Computed values

RuOsTe4 [P2/m], (110) surface, 9.6 Å film / SG4 (remark: doubtful: it includes the strain energy of another functional's geometry) / specific surface energy 0.9 J/m^2
Ti2Ru3Ga(10-10) slab [P-3m1], slab thickness = 3.7 Å / rev-vdW-DF2 (remark: doubtful) / N(E) within ~0.2 eV of EF 1.186 states/eV per atom
ordered In0.5GaAl0.5O3(010) slab [C2/c], slab thickness = 9.0 Å / vdW-DF2 (remark: doubtful: it includes the strain energy of another functional's geometry) / specific surface energy 1.1 J/m^2
ordered In0.625Ga0.375As [P3m1], As(Ga)^{0} center, 32-atom supercell, referenced to the pure elements / r2SCAN+rVV10 (remark: doubtful: it includes the strain energy of another functional's geometry) / defect formation energy 1.9 eV